{"formula": "ZrHfCN", "sg": "R3m", "case": "carbon-site boron (B_{C}), on 1 of 7 sublattice sites", "xc": "PBE", "substitution energy E_sub [eV]": 0.99}
{"formula": "TiSnS3Se", "sg": "P3m1", "case": "Sb substituting for S (site 1 of 3), under +1.6% of biaxial strain in the (0001) plane, 1 in 12", "xc": "SevenNet-0+D3(BJ) (machine-learned potential)", "substitution energy E_sub [eV]": 1.25}
{"formula": "BiThSe", "sg": "P4/nmm", "case": "thorium-site zirconium (Zr_{Th}), on 1 of 8 sublattice sites", "xc": "r²SCAN", "substitution energy E_sub [eV]": 1.81}
{"formula": "Zn3Cd3S4Se2", "sg": "P3m1", "case": "cadmium-site aluminum (Al_{Cd}) (site 2 of 3), on 1 of 9 sublattice sites", "xc": "LDA", "remark": "doubtful: it includes the strain energy of another functional's geometry", "substitution energy E_sub [eV]": 0.12}
{"formula": "SnWS3Se", "sg": "P3m1", "case": "As substituting for Se, under -1% of biaxial strain in the (0001) plane, 1 in 4", "xc": "PBE+D3(BJ)", "substitution energy E_sub [eV]": 1.34}
{"formula": "NiCoGeSi3", "sg": "R3m", "case": "nickel-site platinum (Pt_{Ni}), on 1 of 4 sublattice sites", "xc": "PET-OMat-S (machine-learned potential)", "substitution energy E_sub [eV]": -0.14}
{"formula": "pyrite-type osmium disulfide", "case": "sulfur-site chlorine (Cl_{S}), on 1 of 32 sublattice sites", "xc": "PW91", "remark": "doubtful: it includes the strain energy of another functional's geometry", "substitution energy E_sub [eV]": 1.21}
{"formula": "cubic Ag2O", "sg": "Pn-3m", "case": "Cl substituting for O, 1 in 8", "xc": "PBEsol", "remark": "doubtful: it includes the strain energy of another functional's geometry", "substitution energy E_sub [eV]": 1.15}
{"formula": "InAlN2", "sg": "I-42d", "case": "Sn substituting for In, under +1.2% of biaxial strain in the (001) plane (on the ordered crystal's own axes), 1 in 8", "xc": "MACE-MPA-0 (machine-learned potential)", "substitution energy E_sub [eV]": 0.07}
{"formula": "PtPd3Te4Se4", "sg": "P3m1", "case": "S substituting for Se (site 2 of 4), 1 in 12", "xc": "MACE-MPA-0 (machine-learned potential)", "substitution energy E_sub [eV]": 0.29}
{"formula": "NbTaHf2N4", "sg": "P3m1", "case": "tantalum-site antimony (Sb_{Ta}), on 1 of 4 sublattice sites", "xc": "PET-MAD-S 1.6 (machine-learned potential)", "substitution energy E_sub [eV]": 5.96}
{"formula": "Al6GaP7", "sg": "Cm", "case": "aluminum-site cadmium (Cd_{Al}) (site 3 of 6), on 1 of 18 sublattice sites", "xc": "r²SCAN", "remark": "doubtful", "substitution energy E_sub [eV]": 2.25}
{"formula": "AlMo6Si", "sg": "Pm-3", "case": "silicon-site germanium (Ge_{Si}), on 1 of 4 sublattice sites", "xc": "PBEsol", "remark": "doubtful: it includes the strain energy of another functional's geometry", "substitution energy E_sub [eV]": 0.63}
{"formula": "TiHfCN", "sg": "P4/mmm", "case": "W substituting for Ti, 1 in 8", "xc": "PBE", "substitution energy E_sub [eV]": 2.38}
{"formula": "SrAgAs", "sg": "P63/mmc", "case": "Mg substituting for Ag, 1 in 8", "xc": "SevenNet-l3i5 (machine-learned potential)", "substitution energy E_sub [eV]": -0.15}
{"formula": "AlInCu2O4", "sg": "P-3m1", "case": "aluminum-site zinc (Zn_{Al}), on 1 of 4 sublattice sites", "xc": "PBE", "substitution energy E_sub [eV]": 3.80}